Simulation summary

Ga substituting for In (site 1 of 4) in In2AlAs3 (P1) (1 in 12) was studied in r2SCAN+D3(BJ) (remark: doubtful: it includes the strain energy of another functional's geometry), where its ΔE_sub equals -0.16 eV. Al-site Ga in Ti₂MoAlC₂ (P6₃mc) (site fraction 1/8) was studied in HSE06, where its ΔE_sub equals -0.01 eV. Within r2SCAN+rVV10, Bi-site Te in trirutile MgBi₂O₆ (site fraction 1/8) is found to have a ΔE_sub of -1.14 eV. Within r2SCAN+rVV10, Pb substituting for Mo in W4Mo (I4/m) (1 in 5) is found to have a ΔE_sub of 3.28 eV. Within HSE06, Pd substituting for Pt (10-fold site) in MoPt2Si3 (Pmc21) (1 in 8) is found to have a ΔE_sub of 0.30 eV. Au-site Cu in AuAg₂ (Fddd) (site fraction 1/8) was studied in HSE06, where its ΔE_sub equals 0.34 eV. Within r2SCAN, Al-site In in MgAl₂O₄ spinel (Fd3̄m) (site fraction 1/16) (remark: doubtful) is found to have a ΔE_sub of 4.62 eV. Zn-site Ga (site 2 of 4) in BeZn₇Te₈ (Amm2) (site fraction 1/14) was studied in AM05 (remark: doubtful: it includes the strain energy of another functional's geometry), where its ΔE_sub equals 0.96 eV.